DFT (PBEsol) gives rock-salt TaC(110) (space group Fm-3m) (7.9-Å-thick slab) a density of states within about 0.2 eV of the Fermi energy of 0.463 states/eV per atom.

PET-OMat-S (machine-learned potential) gives FeCoNi (space group I4mm) an average volume per atom of 11 Å³ per atom.